Task: estimate the TASK on r2SCAN geometries result for cerium-doped cubic-phase SrTiO3 (Pm-3m) (Ce on 3.7% of Ti sites, 6.2×10²⁰ Ce atoms per cm³) (periodic array of neutral dopants, at the undoped r2SCAN lattice, no spin-orbit coupling) (remark: not checked against measurements; forms that distort the whole host were lower).
Answer: mean energy of the Ce f level in the conduction band (above the valence band edge) 3.68 eV, bottom of the Ce f level in the conduction band (above the valence band edge) 3.25 eV, top of the Ce f level in the conduction band (above the valence band edge) 4.29 eV, filling of the Ce f level in the conduction band 0.0 % and share on Ce of the Ce f level in the conduction band 61 %